Computed values

crystal & system & functional & remark & adsorption energy (negative values indicate binding) [eV] \\
\hline
Ni(acac)2 adsorbed on Al/Ni-terminated NiAl(110) precovered with 7.3 CH3 per nm² & 1.64 nm² cell, acac: acetylacetonate & rev-vdW-DF2 & this method missed its lab check on clean surfaces & -0.89 \\